* MgHg₃S₄ (No. 215): GGA-PBEsol K0 59 GPa